Computed values

Within HISS, B_Si-Si_i in diamond cubic silicon (net spin 0 μB at charge +1 and 1 μB at charge 0) (remark: one charge is never the lowest (negative U); the carrier changes its orbital on the way; from an extrapolated curve; such barriers missed their lab check, and real ones can be far lower) is found to have a classical barrier for electron capture at charge state +1 (configuration-coordinate diagram) of 0.13 eV, a nonradiative electron capture barrier in the Marcus approximation, charge state +1 before capture of 0.07 eV and a hole capture barrier from Marcus theory (initial charge state 0) of 0.03 eV.

Within HSE, the Sn_La defect in hexagonal lanthanum oxide (net spin 0 μB at charge +1 and 1 μB at charge 0, in a metastable form at charge 0) (remark: one charge is never the lowest (negative U); the carrier changes its orbital on the way; one vibration describes it poorly; the host also self-traps holes; such barriers missed their lab check, and real ones can be far lower) is found to have a classical hole capture barrier at charge 0 from the configuration coordinate diagram of 0.73 eV.